Relaxed structures from a DFT study of Cd on Al's site at the Al core of the 30° Shockley partial in AlP (F-43m)

They can include metastable forms and reference structures, such as a clean host or a free molecule. Learned potentials proposed many of the starting structures, and made any amorphous part.

The defect in the dipole's cell (Al287CdP288, net moment 1 μB), relaxed in r2SCAN:
576
Lattice="20.7067 -18.9869 0.9243 19.6401 18.9869 -0.847 0 0 15.4947" pbc="T T T"
P 12.068 9.077 -0.359
Al 27.741 9.872 -0.308
P 16.601 5.921 -0.197
P 23.32 5.914 -0.171
Al 18.842 6.703 -0.166
Al 25.546 6.707 -0.227
P 18.816 9.073 -0.181
P 25.518 9.075 -0.23
Al 14.319 9.864 -0.245
Al 21.053 9.859 -0.177
P 14.348 12.238 -0.222
Al 16.596 13.025 -0.151
Al 23.286 13.019 -0.174
P 21.16 2.753 -0.089
Al 23.388 3.544 -0.116
Al 16.668 3.554 -0.132
P 21.056 12.23 -0.144
P 16.671 15.399 -0.067
P 23.311 15.39 -0.101
Al 14.695 0.401 0.039
Al 21.282 0.383 0.029
Al 18.917 16.204 -0.044
P 12.532 -0.445 0.127
Al 25.924 -2.777 0.222
P 30.634 -3.507 0.258
Al 12.556 -2.82 0.272
P 28.3 -6.698 0.376
Al 10.36 -6.078 0.447
Al 30.555 -5.858 0.443
P 10.396 -3.753 0.452
P 8.101 -6.76 0.57
Al 5.884 -2.793 0.681
Al 32.83 -2.764 0.76
P 5.933 -0.41 0.815
Al 3.776 0.43 0.92
P 39.813 -0.407 1.022
Al 37.593 0.394 1.079
P 33.032 -0.383 1.151
P 4.088 2.784 1.158
Al 6.364 3.555 1.224
P 6.421 5.925 1.325
Al 33.352 3.645 1.403
P 33.362 5.999 1.448
Al 8.682 6.691 1.5
P 9.254 -0.593 1.612
P 11.03 2.714 1.608
P 31.119 2.97 1.588
P 13.217 5.914 1.65
Al 28.879 6.767 1.595
P 28.869 9.124 1.615
Al 10.944 9.904 1.554
Al 13.271 3.545 1.723
P 26.667 5.941 1.706
Al 15.464 6.705 1.728
P 15.449 9.076 1.704
Al 24.401 9.859 1.716
P 24.397 12.228 1.746
P 17.797 2.758 1.826
P 24.506 2.757 1.827
Al 20.033 3.545 1.837
Al 26.717 3.57 1.758
P 19.966 5.914 1.777
Al 22.199 6.701 1.766
P 22.171 9.072 1.756
Al 17.693 9.862 1.755
P 17.711 12.235 1.788
Al 19.95 13.026 1.803
P 29.019 -0.296 1.886
Al 24.649 0.384 1.935
Al 31.085 0.677 1.944
P 20.008 15.4 1.885
Al 22.242 16.205 1.863
P 15.721 -0.4 2.029
P 22.423 -0.408 1.969
Al 11.359 0.385 1.981
Al 17.944 0.393 1.982
P 18.096 -16.217 2.12
Al 20.329 -15.418 2.085
P 20.321 -3.56 2.104
Al 15.851 -2.769 2.133
Al 22.558 -2.778 2.107
P 20.39 -13.047 2.163
Al 22.631 -12.26 2.173
Al 15.951 -12.225 2.219
P 15.946 -9.861 2.247
P 22.647 -9.892 2.201
Al 18.178 -9.081 2.203
Al 24.891 -9.107 2.245
P 18.151 -6.713 2.187
P 24.876 -6.746 2.217
Al 20.387 -5.929 2.171
P 13.633 -3.571 2.23
P 26.965 -3.593 2.185
Al 13.676 -5.943 2.268
Al 27.113 -5.923 2.281
Al 9.226 -2.897 2.303
Cd 29.371 -2.792 2.317
P 29.41 -9.909 2.383
Al 11.469 -9.106 2.375
P 11.455 -6.744 2.408
P 31.668 -6.697 2.43
Al 6.982 -5.978 2.517
Al 33.925 -5.94 2.628
P 7 -3.613 2.568
Al 7.244 0.397 2.624
P 33.987 -3.564 2.707
Al 36.252 -2.793 2.797
P 2.75 -0.405 2.867
Al 0.538 0.403 2.921
P 36.466 -0.419 2.994
Al 34.261 0.384 3.068
P 7.544 2.718 3.145
P 34.407 2.768 3.306
Al 32.242 6.754 3.407
Al 9.826 3.463 3.481
Al 29.993 3.7 3.539
P 9.819 5.856 3.464
P 29.993 6.042 3.529
P 12.067 9.075 3.514
Al 12.066 6.69 3.565
Al 25.547 6.72 3.648
P 25.523 9.089 3.644
Al 14.316 9.868 3.63
Al 27.749 9.888 3.565
P 14.407 2.751 3.698
P 27.821 2.8 3.706
Al 16.657 3.542 3.746
P 16.595 5.912 3.678
P 23.323 5.919 3.702
Al 18.838 6.7 3.708
P 18.818 9.072 3.692
Al 21.055 9.862 3.697
P 14.34 12.246 3.654
P 21.069 12.236 3.729
Al 16.589 13.026 3.726
Al 23.302 13.03 3.699
Al 27.93 0.419 3.822
P 21.161 2.755 3.782
Al 23.385 3.548 3.756
P 16.649 15.401 3.813
P 23.361 15.408 3.771
Al 18.895 16.201 3.831
P 19.085 -0.405 3.912
P 25.733 -0.412 3.906
Al 14.539 0.392 3.933
Al 21.304 0.386 3.894
P 21.434 -16.211 4.017
Al 23.681 -15.413 4.028
Al 19.201 -2.773 4.033
P 12.278 -0.409 4.047
Al 16.991 -15.417 4.071
P 17.042 -13.042 4.143
P 23.752 -13.043 4.113
Al 19.277 -12.251 4.108
P 19.288 -9.878 4.138
Al 21.528 -9.091 4.135
P 21.507 -6.721 4.117
Al 17.033 -5.933 4.127
Al 23.751 -5.936 4.138
P 16.976 -3.565 4.065
P 23.666 -3.566 4.081
Al 25.911 -2.788 4.09
Al 26.003 -12.255 4.178
P 26.035 -9.881 4.194
Al 14.829 -9.089 4.196
P 14.806 -6.724 4.189
P 28.302 -6.698 4.241
Al 12.492 -2.775 4.151
P 12.602 -9.88 4.281
Al 28.287 -9.081 4.295
Al 10.306 -5.917 4.329
P 10.258 -3.51 4.341
P 8.095 -6.734 4.443
Al 30.57 -5.899 4.373
P 30.672 -3.546 4.384
Al 5.959 -2.79 4.55
P 6.227 -0.414 4.641
Al 32.891 -2.8 4.685
Al 3.961 0.396 4.766
P 39.747 -0.409 4.905
Al 31.081 0.631 4.924
P 33.153 -0.426 5.006
Al 37.533 0.397 4.969
P 4.12 2.764 5.024
Al 6.383 3.542 5.081
P 6.429 5.916 5.188
Al 33.347 3.623 5.266
P 33.356 5.981 5.327
P 31.121 2.906 5.433
Al 8.685 6.686 5.367
Al 10.951 9.874 5.442
P 10.985 2.683 5.508
P 13.204 5.895 5.527
Al 28.872 6.774 5.482
P 28.866 9.129 5.49
Al 13.247 3.52 5.606
Al 26.7 3.582 5.629
P 26.66 5.95 5.584
Al 15.456 6.694 5.6
Al 22.201 6.699 5.64
P 15.447 9.069 5.574
P 22.17 9.069 5.629
Al 17.692 9.858 5.626
Al 24.4 9.855 5.592
P 24.392 12.223 5.625
P 17.802 2.757 5.697
P 24.493 2.759 5.702
Al 20.036 3.544 5.71
P 19.967 5.913 5.65
P 17.713 12.232 5.657
Al 19.952 13.026 5.672
P 20.011 15.401 5.747
Al 22.246 16.21 5.72
P 15.739 -0.408 5.839
P 29.139 -0.387 5.751
Al 17.956 0.392 5.825
Al 24.615 0.387 5.822
P 22.398 -0.41 5.855
P 18.081 -16.216 5.997
Al 20.318 -15.414 5.962
P 20.389 -13.042 6.038
Al 22.63 -12.246 6.048
Al 20.383 -5.932 6.049
P 20.309 -3.563 5.99
Al 15.851 -2.775 5.989
Al 22.54 -2.778 5.994
Al 15.945 -12.234 6.095
P 15.941 -9.867 6.127
P 22.657 -9.874 6.074
Al 18.174 -9.085 6.08
Al 24.905 -9.086 6.119
P 18.147 -6.716 6.068
P 24.901 -6.712 6.089
Al 13.679 -5.949 6.125
P 13.634 -3.58 6.062
P 27.121 -3.54 6.059
Al 29.387 -2.747 6.137
Al 11.236 0.375 6.066
Al 11.468 -9.111 6.217
P 11.457 -6.751 6.213
Al 27.153 -5.916 6.154
P 29.411 -9.915 6.254
P 31.685 -6.738 6.333
Al 6.977 -5.989 6.404
Al 9.197 -2.892 6.405
Al 33.932 -5.945 6.519
P 6.978 -3.629 6.481
P 34.008 -3.566 6.636
Al 36.261 -2.782 6.696
P 2.772 -0.398 6.67
Al 0.552 0.404 6.748
Al 7.119 0.419 6.713
P 36.406 -0.404 6.895
Al 34.183 0.421 7.008
P 7.505 2.753 7.042
P 9.206 -0.584 7.084
P 34.389 2.788 7.192
P 9.812 5.867 7.341
Al 32.232 6.757 7.282
Al 9.802 3.48 7.369
Al 29.994 3.633 7.396
P 29.997 5.995 7.389
Al 12.065 6.684 7.444
P 12.075 9.064 7.398
Al 27.74 9.872 7.443
P 16.601 5.92 7.549
Al 25.543 6.71 7.53
P 25.516 9.077 7.522
Al 14.323 9.859 7.505
P 14.354 12.235 7.53
P 14.431 2.753 7.567
P 27.814 2.782 7.552
Al 23.384 3.544 7.638
Al 16.668 3.553 7.615
P 23.318 5.915 7.579
Al 18.842 6.702 7.581
P 18.817 9.072 7.566
Al 21.053 9.859 7.57
P 21.057 12.23 7.603
Al 16.601 13.025 7.599
Al 23.287 13.02 7.573
P 23.312 15.39 7.645
Al 27.972 0.417 7.657
P 21.156 2.754 7.661
P 16.676 15.399 7.689
Al 18.92 16.206 7.705
P 19.05 -0.402 7.795
P 25.76 -0.403 7.753
Al 14.695 0.4 7.786
Al 21.279 0.385 7.779
P 21.439 -16.211 7.882
Al 23.688 -15.414 7.887
P 16.955 -3.559 7.943
P 23.705 -3.561 7.938
Al 19.183 -2.77 7.912
P 12.532 -0.446 7.875
Al 16.981 -15.416 7.951
P 17.041 -13.042 8.019
P 23.755 -13.043 7.977
Al 26.008 -12.264 8.044
Al 19.275 -12.25 7.984
P 19.293 -9.878 8.011
Al 21.532 -9.089 8.009
P 21.517 -6.718 7.99
Al 17.021 -5.929 8.003
Al 23.76 -5.931 8.012
Al 12.555 -2.82 8.019
Al 25.951 -2.769 7.962
P 26.037 -9.886 8.065
Al 14.816 -9.086 8.071
P 14.789 -6.717 8.066
P 28.297 -6.707 8.12
P 30.567 -3.484 8.148
P 12.581 -9.862 8.155
Al 28.289 -9.093 8.169
Al 10.359 -6.079 8.195
Al 30.548 -5.882 8.22
P 10.395 -3.754 8.2
P 8.101 -6.76 8.318
Al 5.885 -2.793 8.428
Al 32.836 -2.733 8.55
P 5.933 -0.41 8.562
Al 3.775 0.43 8.666
P 39.799 -0.403 8.764
Al 37.574 0.395 8.822
P 32.997 -0.367 8.905
P 4.089 2.784 8.905
Al 6.364 3.555 8.971
P 6.421 5.925 9.073
Al 33.311 3.617 9.158
P 33.351 5.978 9.198
Al 8.683 6.687 9.248
P 31.085 2.916 9.312
Al 28.882 6.756 9.345
Al 10.946 9.891 9.307
P 9.253 -0.593 9.36
P 11.03 2.712 9.356
P 13.22 5.906 9.399
P 28.869 9.116 9.361
Al 13.272 3.539 9.471
Al 26.728 3.553 9.514
P 19.964 5.915 9.526
P 26.671 5.927 9.454
Al 15.466 6.701 9.475
Al 22.198 6.701 9.516
P 15.454 9.072 9.452
P 22.17 9.072 9.504
Al 17.697 9.861 9.502
Al 24.4 9.862 9.465
P 17.716 12.233 9.535
P 24.396 12.23 9.495
Al 19.954 13.027 9.55
P 29.003 -0.423 9.605
P 17.795 2.758 9.575
P 24.509 2.755 9.576
Al 20.031 3.545 9.587
P 20.015 15.4 9.631
Al 22.246 16.207 9.609
P 22.422 -0.408 9.718
Al 11.359 0.384 9.729
Al 17.943 0.394 9.732
Al 24.647 0.384 9.691
Al 20.323 -15.416 9.831
P 15.72 -0.401 9.777
P 18.088 -16.217 9.867
P 20.391 -13.044 9.91
Al 22.633 -12.253 9.92
P 22.656 -9.881 9.948
P 18.152 -6.716 9.935
Al 20.388 -5.93 9.919
P 20.326 -3.56 9.851
P 27.093 -3.559 9.942
Al 15.846 -2.769 9.881
Al 22.564 -2.776 9.857
Al 31.061 0.64 9.914
Al 15.939 -12.236 9.968
P 15.942 -9.869 9.994
Al 18.175 -9.085 9.95
Al 24.903 -9.094 9.992
P 24.894 -6.722 9.965
Al 13.674 -5.944 10.016
Al 27.142 -5.93 10.035
P 13.63 -3.573 9.978
Al 29.337 -2.743 9.995
P 29.411 -9.912 10.132
Al 11.468 -9.11 10.123
Al 9.225 -2.898 10.051
P 11.453 -6.748 10.155
P 31.674 -6.706 10.185
Al 6.982 -5.978 10.265
P 7 -3.613 10.316
Al 33.932 -5.942 10.379
Al 7.243 0.397 10.371
P 33.99 -3.567 10.466
Al 36.257 -2.785 10.551
P 2.747 -0.404 10.612
P 36.461 -0.414 10.741
Al 0.533 0.405 10.663
Al 34.24 0.364 10.834
P 7.544 2.717 10.892
P 34.391 2.757 11.056
Al 9.826 3.462 11.229
P 9.82 5.854 11.213
Al 32.238 6.748 11.155
Al 30.029 3.676 11.29
P 29.994 6.027 11.275
Al 12.068 6.683 11.312
P 12.073 9.065 11.259
Al 27.751 9.883 11.311
P 14.407 2.749 11.447
P 27.853 2.759 11.438
P 16.596 5.911 11.427
P 23.325 5.918 11.449
Al 25.551 6.718 11.391
P 18.819 9.072 11.441
P 25.524 9.087 11.389
Al 14.32 9.863 11.376
Al 21.056 9.863 11.445
P 14.347 12.24 11.399
Al 23.302 13.032 11.447
P 21.163 2.756 11.53
Al 16.656 3.541 11.494
Al 23.389 3.546 11.506
Al 18.838 6.7 11.457
P 21.069 12.237 11.477
Al 16.594 13.025 11.472
P 23.362 15.41 11.518
Al 21.307 0.388 11.646
Al 27.964 0.368 11.583
P 16.664 15.399 11.554
Al 18.904 16.203 11.575
P 19.087 -0.404 11.66
P 25.742 -0.409 11.656
Al 14.539 0.391 11.681
P 21.433 -16.209 11.762
Al 16.973 -15.422 11.818
Al 23.68 -15.411 11.773
P 16.974 -3.565 11.81
P 23.698 -3.564 11.814
Al 19.198 -2.773 11.777
P 12.277 -0.41 11.795
P 17.04 -13.045 11.89
P 23.753 -13.04 11.86
Al 19.274 -12.251 11.855
Al 26.003 -12.253 11.924
P 19.29 -9.878 11.884
P 26.037 -9.877 11.942
Al 14.827 -9.091 11.943
Al 21.53 -9.089 11.882
P 14.806 -6.725 11.935
P 21.513 -6.718 11.864
Al 17.033 -5.933 11.873
Al 23.757 -5.934 11.89
Al 12.49 -2.775 11.899
Al 25.943 -2.773 11.855
P 12.602 -9.884 12.028
Al 28.29 -9.085 12.046
P 28.301 -6.699 11.996
P 30.574 -3.462 11.973
Al 10.306 -5.918 12.076
Al 30.551 -5.865 12.088
P 10.256 -3.511 12.089
P 8.095 -6.737 12.19
Al 5.96 -2.79 12.298
Al 32.867 -2.762 12.409
P 6.226 -0.414 12.388
Al 3.959 0.397 12.511
Al 31.118 0.64 12.522
P 39.751 -0.407 12.65
Al 37.537 0.398 12.713
P 33.19 -0.429 12.805
P 4.12 2.765 12.769
Al 6.383 3.543 12.827
P 6.429 5.917 12.934
Al 33.338 3.625 13.018
P 33.361 5.986 13.074
Al 8.685 6.688 13.115
P 31.132 2.902 13.206
Al 28.879 6.768 13.225
P 28.868 9.126 13.236
Al 10.949 9.887 13.169
P 10.984 2.683 13.256
P 13.205 5.895 13.276
P 26.666 5.942 13.32
Al 15.456 6.694 13.348
P 15.447 9.068 13.323
Al 24.401 9.855 13.337
P 17.802 2.758 13.445
P 24.505 2.757 13.446
Al 13.246 3.52 13.355
Al 26.718 3.572 13.352
P 19.968 5.913 13.398
Al 22.202 6.699 13.386
P 22.17 9.069 13.377
Al 17.692 9.858 13.374
P 17.714 12.232 13.405
P 24.392 12.222 13.372
Al 19.952 13.027 13.42
P 29.182 -0.354 13.52
Al 20.037 3.544 13.457
P 20.013 15.401 13.495
Al 22.247 16.211 13.468
P 15.739 -0.407 13.587
P 22.409 -0.408 13.602
Al 17.956 0.392 13.572
Al 24.632 0.385 13.58
P 18.081 -16.214 13.739
Al 20.317 -15.413 13.706
P 20.312 -3.562 13.726
Al 15.851 -2.775 13.736
Al 22.544 -2.777 13.726
P 20.389 -13.041 13.784
Al 15.947 -12.231 13.841
Al 22.63 -12.245 13.795
P 22.658 -9.873 13.822
Al 18.176 -9.083 13.826
P 18.149 -6.715 13.814
P 24.903 -6.711 13.84
Al 20.384 -5.931 13.795
P 13.634 -3.58 13.809
P 27.124 -3.533 13.817
Al 11.236 0.375 13.814
P 15.944 -9.864 13.873
Al 24.906 -9.084 13.869
Al 13.679 -5.949 13.871
Al 27.153 -5.908 13.913
Al 29.386 -2.71 13.858
P 29.412 -9.913 14.002
Al 11.468 -9.11 13.962
P 11.457 -6.751 13.959
P 31.678 -6.721 14.043
Al 6.978 -5.99 14.15
P 6.977 -3.629 14.229
Al 9.197 -2.892 14.153
Al 33.929 -5.942 14.255
P 34.012 -3.568 14.342
Al 36.263 -2.782 14.424
P 2.774 -0.397 14.417
Al 0.555 0.404 14.494
Al 7.118 0.42 14.46
P 36.439 -0.407 14.653
P 9.206 -0.583 14.831
Al 34.226 0.42 14.752
P 7.505 2.754 14.788
P 34.405 2.791 14.938
Al 32.237 6.766 15.024
Al 9.802 3.483 15.116
Al 30.007 3.645 15.135
P 9.812 5.87 15.088
P 30.003 6.006 15.143
Al 12.062 6.694 15.188
P 14.431 2.755 15.315
P 27.818 2.818 15.295
Al 27.997 0.462 15.406
P 19.053 -0.402 15.54
P 25.786 -0.399 15.509
P 21.44 -16.211 15.627
Al 23.689 -15.414 15.633
Al 16.991 -15.413 15.697
P 23.755 -13.044 15.724
Al 19.279 -12.249 15.73
P 21.513 -6.719 15.736
Al 17.023 -5.927 15.749
P 16.958 -3.557 15.688
P 23.679 -3.56 15.67
Al 19.188 -2.77 15.654
P 17.046 -13.039 15.765
Al 26.009 -12.263 15.791
P 19.293 -9.877 15.758
P 26.038 -9.887 15.813
Al 14.819 -9.082 15.817
Al 21.531 -9.089 15.757
P 14.791 -6.713 15.812
Al 23.756 -5.931 15.763
P 12.584 -9.855 15.902
Al 28.288 -9.082 15.917
